Calculated properties

At the rev-vdW-DF2 level, Si-terminated Mo5Si3(110) with an adlayer of CO (1.01 nm² cell) shows a work function (11.9 per nm²) of 6.30 eV and a mean Bader charge per adsorbate (11.9 per nm²) of -0.50 e.

At the r2SCAN+rVV10 level, N/Mo(110) with 14.3 N atoms nm⁻² adsorbed on the originally clean surface (0.84 nm² cell) (remark: a rebuilt layer, which a real surface needn't reach; this method missed its lab check on level shifts) shows a work function of 4.80 eV and a change in work function from the unmodified surface of 0.14 eV.

According to rev-vdW-DF2, adsorbed layer of O atoms on Al/Rh-terminated RhAl(110) (1.01 nm² cell) has a work function (1.0 per nm²) of 5.09 eV, a mean Bader charge per adsorbate (1.0 per nm²) of -1.49 e, a work function (4.0 per nm²) of 5.43 eV, a mean Bader charge per adsorbate (4.0 per nm²) of -1.50 e, a work function (5.9 per nm²) of 5.78 eV and a mean Bader charge per adsorbate (5.9 per nm²) of -1.47 e.

According to rev-vdW-DF2, Al-terminated RuAl(100) with an adlayer of Al(CH3) (1.07 nm² cell) (remark: lies above a mixture of thinner and denser layers in rev-vdW-DF2) has a work function (1.9 per nm²) of 3.79 eV, a work function (2.8 per nm²) of 3.71 eV, a work function (3.7 per nm²) of 3.67 eV, a mean Bader charge per adsorbate (3.7 per nm²) of -0.20 e, a work function (5.6 per nm²) of 4.11 eV and a mean Bader charge per adsorbate (5.6 per nm²) of -0.09 e.

According to rev-vdW-DF2, (CH3)3CN adsorbed on Si-terminated tetragonal MoSi2(112) (1.65 nm² cell) (remark: the surface itself rearranges; at best metastable in rev-vdW-DF2; a forced packing, past saturation) has a work function (4.8 per nm²) of 4.04 eV and a mean Bader charge per adsorbate (4.8 per nm²) of -1.33 e.

At the r2SCAN+rVV10 level, (2×2)-O/Ru(0001) (1/4 ML O, hcp) with an additional 23.8 F nm⁻² adsorbed (1.01 nm² cell) (remark: a rebuilt layer, which a real surface needn't reach; this method missed its lab check on level shifts) shows a work function of 7.57 eV and a change in work function from the unmodified surface of 2.28 eV.

At the rev-vdW-DF2 level, adsorbed SiH3 on the Co/Si-terminated (110) surface of CoSi2 (1.21 nm² cell) shows a work function (9.9 per nm²) of 4.50 eV and a mean Bader charge per adsorbate (9.9 per nm²) of -0.08 e.

At the r2SCAN+rVV10 level, pseudomorphic Co on Al(100) (2 monolayers) shows a work function of 4.04 eV, a shortest distance from the first layer to substrate Al of 2.53 Å, a magnitude of the top layer's Hirshfeld spin moment per atom of 2.08 μB and a top layer's d-band centre relative to the Fermi level of -1.89 eV.

According to r2SCAN+rVV10, a full inhibitor layer of pinacolborane (bound by HBpin → BC6H12O2* + ½ H2) on clean W(110) (1.48 nm² cell, 2.7 molecules per nm²) (remark: this form may be reached only by further steps) has a work function of 2.51 eV.

According to rev-vdW-DF2, an adlayer of iPr-dad on Ni/Si-terminated NiSi(111) (1.54 nm² cell, iPr-dad: 1,4-diisopropyl-1,4-diazabutadiene) has a work function (0.6 per nm²) of 3.88 eV, a mean Bader charge per adsorbate (0.6 per nm²) of -1.45 e, a work function (1.3 per nm²) of 3.29 eV, a mean Bader charge per adsorbate (1.3 per nm²) of -1.53 e, a work function (1.9 per nm²) of 3.26 eV and a mean Bader charge per adsorbate (1.9 per nm²) of -1.46 e.

At the rev-vdW-DF2 level, a layer of SiF adsorbed on the silicon/titanium-terminated (131) face of TiSi2 in the C54 structure (indexed with a < b < c) (1.11 nm² cell) (remark: at best metastable in rev-vdW-DF2) shows a work function (0.9 per nm²) of 4.73 eV and a mean Bader charge per adsorbate (0.9 per nm²) of -0.38 e.

At the r2SCAN+rVV10 level, pseudomorphic Fe on Ag(111) (3 monolayers) shows a work function of 4.16 eV, a shortest distance from the first layer to substrate Ag of 2.75 Å, a Bader charge per atom of the first layer of 0.20 e, a magnitude of the top layer's Hirshfeld spin moment per atom of 3.17 μB and a top layer's d-band centre relative to the Fermi level of -1.28 eV.

At the rev-vdW-DF2 level, Si-terminated Mo3Si(110) with an adlayer of NH2 (1.35 nm² cell) (remark: the surface itself rearranges; at best metastable in rev-vdW-DF2; a forced packing, past saturation) shows a work function (17.7 per nm²) of 2.71 eV and a mean Bader charge per adsorbate (17.7 per nm²) of -0.70 e.

According to rev-vdW-DF2, an adsorbed layer of hydrogen atoms on ScSi(010) (Sc/Si-terminated, unit cell with c < a < b) (1.16 nm² cell) has a work function (13.8 per nm²) of 4.62 eV, a mean Bader charge per adsorbate (13.8 per nm²) of -0.61 e, a work function (16.3 per nm²) of 4.66 eV, a mean Bader charge per adsorbate (16.3 per nm²) of -0.63 e, a work function (20.6 per nm²) of 4.71 eV and a mean Bader charge per adsorbate (20.6 per nm²) of -0.63 e.

At the PBEsol on rescaled r2SCAN geometries level, a free-standing 0.44 nm thick (101) film of Al3Ti (space group I4/mmm) (D022 structure, 5 atomic layers, both faces Al-terminated and cut 0.87 Å above the next Al layer) (remark: this method missed its lab check on elements' work functions) shows a work function of 3.98 eV.

At the r2SCAN+rVV10 level, the initially clean (100) surface of cubic TaN after 5.2 N per nm² were each replaced by 3 Cl (0.77 nm² cell) (remark: a rebuilt layer, which a real surface needn't reach; r2SCAN+rVV10's magnetism here may be an artefact; the slab may be too thin; the starting surface has a lower form) shows a work function of 4.22 eV and a change in work function from the unmodified surface of 1.09 eV.

According to rev-vdW-DF2, Al-terminated Al3Ta(110) with an adlayer of OH (1.4 nm² cell) (remark: the surface itself rearranges; lies above a mixture of thinner and denser layers in rev-vdW-DF2) has a work function (6.5 per nm²) of 3.31 eV, a mean Bader charge per adsorbate (6.5 per nm²) of -0.94 e, a work function (8.6 per nm²) of 3.20 eV, a mean Bader charge per adsorbate (8.6 per nm²) of -0.94 e, a work function (10.8 per nm²) of 3.11 eV and a mean Bader charge per adsorbate (10.8 per nm²) of -0.92 e.

At the rev-vdW-DF2 level, an adsorption layer of N(CH3)2 on the molybdenum/nitrogen-terminated (001) facet of beta-phase Mo2N (1.08 nm² cell) shows a work function (0.9 per nm²) of 3.82 eV, a mean Bader charge per adsorbate (0.9 per nm²) of -0.51 e, a work function (1.9 per nm²) of 3.60 eV, a mean Bader charge per adsorbate (1.9 per nm²) of -0.51 e, a work function (2.8 per nm²) of 3.38 eV and a mean Bader charge per adsorbate (2.8 per nm²) of -0.52 e.

At the r2SCAN+rVV10 level, a pseudomorphic Os overlayer on Fe(100) (3 monolayers) shows a work function of 5.11 eV, a shortest distance from the first layer to substrate Fe of 2.53 Å, a Bader charge per atom of the first layer of -0.36 e, a magnitude of the top layer's Hirshfeld spin moment per atom of 0.73 μB and a top layer's d-band centre relative to the Fermi level of -1.51 eV.

At the rev-vdW-DF2 level, CHC adlayer on the Rh(111) surface (1.01 nm² cell) shows a work function (1.0 per nm²) of 5.21 eV, a mean Bader charge per adsorbate (1.0 per nm²) of -0.52 e, a work function (2.0 per nm²) of 5.00 eV, a mean Bader charge per adsorbate (2.0 per nm²) of -0.52 e, a work function (3.0 per nm²) of 4.79 eV and a mean Bader charge per adsorbate (3.0 per nm²) of -0.52 e.

At the RPBE//r2SCAN+rVV10 level, the initially bare (100) surface of TiN after replacing 5.6 N per nm² with 2 O each (0.71 nm² cell) (remark: a rebuilt layer, which a real surface needn't reach) shows a work function of 4.20 eV and a change in work function from the unmodified surface of 1.57 eV.

At the rev-vdW-DF2 level, NO* on Ni-terminated δ-Ni2Si(100) (b < a < c) (1.05 nm² cell) shows a work function (5.7 per nm²) of 4.98 eV, a mean Bader charge per adsorbate (5.7 per nm²) of -0.34 e, a work function (7.6 per nm²) of 5.26 eV, a mean Bader charge per adsorbate (7.6 per nm²) of -0.40 e, a work function (9.6 per nm²) of 5.61 eV and a mean Bader charge per adsorbate (9.6 per nm²) of -0.48 e.

At the rev-vdW-DF2 level, Pt(111) with an adlayer of B atoms (1.29 nm² cell) (remark: the surface itself rearranges; lies above a mixture of thinner and denser layers in rev-vdW-DF2) shows a work function (4.7 per nm²) of 5.82 eV and a mean Bader charge per adsorbate (4.7 per nm²) of 0.57 e.

At the rev-vdW-DF2 level, an adlayer of atomic H on Ni(111) (0.85 nm² cell) shows a work function (9.4 per nm²) of 5.41 eV, a mean Bader charge per adsorbate (9.4 per nm²) of -0.23 e, a work function (11.8 per nm²) of 5.40 eV, a mean Bader charge per adsorbate (11.8 per nm²) of -0.22 e, a work function (14.2 per nm²) of 5.37 eV and a mean Bader charge per adsorbate (14.2 per nm²) of -0.21 e.

At the r2SCAN+rVV10 level, a pseudomorphic Rh overlayer on Au(100) (2 monolayers) shows a work function of 4.49 eV, a shortest distance from the first layer to substrate Au of 2.85 Å, a Bader charge per atom of the first layer of 0.12 e, a magnitude of the top layer's Hirshfeld spin moment per atom of 1.51 μB and a top layer's d-band centre relative to the Fermi level of -1.82 eV.

At the rev-vdW-DF2 level, an adlayer of CN on Ir(111) (1.03 nm² cell) shows a work function (5.8 per nm²) of 7.05 eV, a mean Bader charge per adsorbate (5.8 per nm²) of -0.43 e, a work function (6.8 per nm²) of 7.60 eV, a mean Bader charge per adsorbate (6.8 per nm²) of -0.40 e, a work function (7.8 per nm²) of 8.06 eV and a mean Bader charge per adsorbate (7.8 per nm²) of -0.37 e.

According to r2SCAN+rVV10, an inhibitor layer of butylsilane (bound by SiH3(nBu) → SiC4H11* + ½ H2) on clean Cu(111) (1.48 nm² cell, 0.7 molecules per nm²) has a work function of 4.38 eV.

At the r²SCAN level, a free-standing 0.95 nm diameter [100] nanowire of IrSi (space group Pnma) (28 atoms per repeat, as Ir14Si14) (remark: this method missed its lab check on elements' work functions) shows a work function of 4.99 eV.

At the r2SCAN+rVV10 level, a pseudomorphic W overlayer on Ti(0001) (2 monolayers) (remark: the slab's magnetism may be an artefact) shows a work function of 4.60 eV, a shortest distance from the first layer to substrate Ti of 2.68 Å, a magnitude of the top layer's Hirshfeld spin moment per atom of 0.00 μB and a top layer's d-band centre relative to the Fermi level of 0.14 eV.

According to r2SCAN+rVV10, F/Al(100) with 0.8 F atoms nm⁻² adsorbed on the originally clean surface (1.27 nm² cell) (remark: this method missed its lab check on level shifts) has a work function of 4.42 eV and a change in work function from the unmodified surface of 0.00 eV.

At the PBEsol on rescaled r2SCAN geometries level, a free-standing 0.42 nm thick (111) film of RuSi (space group Pm-3m) (5 atomic layers, both faces Si-terminated) (remark: this method missed its lab check on elements' work functions) shows a work function of 5.16 eV.

According to PBEsol on rescaled r2SCAN geometries, a free-standing 1.75 nm thick (0001) film of MoP (space group P-6m2) (11 atomic layers, both faces Mo-terminated, with 5.5 O atoms/nm² adsorbed in an ordered layer on the top face) (remark: this method missed its lab check on elements' work functions) has a work function (mean of the top and bottom faces) of 4.50 eV.